DFT results

With r²SCAN+D3(BJ), we obtain for In4N3As (space group P3m1) (-3.6% uniaxial strain along [0001]) a V/N of 18 Å³ per atom.
With PET-MAD-S 1.6+D3(BJ) (machine-learned potential), we obtain for Al3P2As (space group P63mc) a lowest ω_opt(Γ) (< 0 if imaginary) of 51.58 cm^-1, an average lattice thermal conductivity at 300 K of 61.89 W/(m·K), a 300 K lattice thermal conductivity (LTC) transverse to the c axis of 71.82 W/(m·K), a lattice contribution to the c-axis thermal conductivity at 300 K of 42.03 W/(m·K) and an average lattice thermal conductivity of the isotopically pure crystal at 300 K of 61.89 W/(m·K).
Calculations on Be4Se3O (space group P-43m) with N12-SX yield a calculated band-gap energy of 2.6 eV.
Calculations on BaSrCd2Zn2 (space group P-3m1, #164) with HSE06 yield an incompressibility of 29 GPa.
With r2SCAN, we obtain for ZrNbN2 (space group Pmma, #51) a ρ(300 K) of 34 μΩ cm.
Calculations on MgLaScIn (space group F-43m, #216) with PET-OMAD-S (machine-learned potential) yield a G_VRH of 17.18 GPa, an E_VRH of 46.29 GPa, an elastic tensor component C11 of 55.03 GPa, an elastic tensor component C12 of 48.13 GPa, an elastic tensor component C44 of 42.17 GPa and a Poisson's ratio ν_H in the Hill approximation of 0.347.
Calculations on Zr2TiCo6Sn3 (space group Immm, #71) with PET-OMat-S (machine-learned potential) yield a transverse sound velocity v_t of the polycrystalline aggregate of 3.107 km/s and an elastic Debye temperature θ_D of 416.0 K.
With r2SCAN, we obtain for CuBOSe (space group Cc, #9) (pressurized to 6 GPa) a lowest ω_opt(Γ) (< 0 if imaginary) of 50.02 cm^-1, an average high-frequency dielectric constant of 7.594 and a static refractive index n(0) averaged over directions of 2.756.